Computed values

IrIn3 [P42/mnm] was studied in r2SCAN, where its states at the Fermi level per eV per atom of its element (Ir 5d) equals 0.22, its states at the Fermi level per eV per atom of its element (In 5s) equals 0.027 and its states at the Fermi level per eV per atom of its element (In 5p) equals 0.14. Sr<sub>2</sub>Ir<sub>3</sub>Sn [#166] was studied in r2SCAN, where its states at the Fermi level per eV per atom of its element (Sr 4d) equals 0.16, its states at the Fermi level per eV per atom of its element (Ir 5d) equals 0.85, its states at the Fermi level per eV per atom of its element (Sn 5s) equals 0.079 and its states at the Fermi level per eV per atom of its element (Sn 5p) equals 0.28.